formula	symmetry	method	average volume per atom [Å^3/atom]
monoclinic InHgCuI6	C2, #5	r2SCAN+rVV10	43.4